DFT results

Calculations on EuNiSi2 (space group Cmcm) with r2SCAN meta-GGA yield a magnetization M of 0.0 μ_B/atom.